Computed values

[DFT-r2SCAN] Ga interstitial near the amorphous HfO2/amorphous In3GaZn2O8 interface, 0.6 Å into the amorphous In3GaZn2O8 from interface 2, bonded to 6 O at charge +3 (remark: one site in one model; shallow levels aren't counted; includes a wider rearrangement of the stack): charge state stable throughout the band gap of amorphous In3GaZn2O8 = 3 e
[DFT-HSE06] tin on the indium site near the interface of a-Al2O3 on a-In3GaZn2O8, 2.4 Å into the amorphous In3GaZn2O8 from interface 1, at a site bonded to 5 O (remark: one site in one model; shallow levels aren't counted): charge state stable throughout the band gap of amorphous In3GaZn2O8 = 1 e